At the PBE+D3(BJ) level, Pt3S2Se4 in C2/m (ordered C2/m structure with 44% unlike-atom pairs) (remark: doubtful) shows a D(E) averaged from about 0.2 eV below to about 0.2 eV above EF of 0.174 states/eV per atom.
According to AM05, KLaRu2O6 in P4/mmm has a D(E) averaged from about 0.2 eV below to about 0.2 eV above EF of 0.702 states/eV per atom.
According to DFT-PBE, Ti3VSi4 in Pm (at 15 GPa) has a D(E) averaged from about 0.2 eV below to about 0.2 eV above EF of 0.501 states/eV per atom.
According to DFT-PBE, alpha-ThSi2-type LaSi2 (+4.5% shear deformation between [110] and [001]) has a D(E) averaged from about 0.2 eV below to about 0.2 eV above EF of 0.499 states/eV per atom, a strain energy of 5.816 meV atom⁻¹ and a σ_shear of 1.873 GPa.
According to DFT-r2SCAN, Nb2BiSbS4 in P-3m1 has a D(E) averaged from about 0.2 eV below to about 0.2 eV above EF of 0.197 states/eV per atom.
According to DFT-PBE, A15 GaV3 (NSP calculation) has a D(E) averaged from about 0.2 eV below to about 0.2 eV above EF of 1.922 states/eV per atom and a relative energy vs. FM start of 1.09 meV per V atom.
At the DFT-PBEsol level, rutile-type CrO2 ((110) in-plane biaxial strain of -2.4%) shows a D(E) averaged from about 0.2 eV below to about 0.2 eV above EF of 0.283 states/eV per atom, a spin polarisation near the Fermi level of 99.84 %, a largest on-site spin moment of 1.989 Bohr magnetons and a mean in-plane normal stress in the tension-positive convention of -17.51 GPa.
According to DFT-PBEsol, HgSrF3 in R3c has a D(E) averaged from about 0.2 eV below to about 0.2 eV above EF of 0.357 states/eV per atom.
According to WC, Sn2Cu2AgPd3 in Pm ((001) in-plane biaxial strain of +1.6%, no out-of-plane cell relaxation) has a D(E) averaged from about 0.2 eV below to about 0.2 eV above EF of 0.379 states/eV per atom, a strain energy of 7.554 meV atom⁻¹ and a mean in-plane normal stress in the tension-positive convention of 4.543 GPa.
At the DFT-PBE level, MoTaN2 in P-3m1 ((10-10) in-plane biaxial strain of +1.6%) shows a D(E) averaged from about 0.2 eV below to about 0.2 eV above EF of 0.417 states/eV per atom, a mean Fermi speed of 5.801 10⁵ m/s, a strain energy of 11.33 meV atom⁻¹ and a mean in-plane normal stress in the tension-positive convention of 10.51 GPa.
At the DFT-PBEsol level, PtCoFe6 in P4/mmm ((001) in-plane biaxial strain of +0.5%) shows a D(E) averaged from about 0.2 eV below to about 0.2 eV above EF of 0.631 states/eV per atom, a spin polarisation near the Fermi level of -38.83 %, a largest on-site spin moment of 2.697 Bohr magnetons, a strain energy of 0.308 meV atom⁻¹ and a mean in-plane normal stress in the tension-positive convention of 0.961 GPa.
At the r²SCAN+SOC level, Ti2CSi in Pmc2_1 (remark: doubtful) shows a D(E) averaged from about 0.2 eV below to about 0.2 eV above EF of 0.226 states/eV per atom.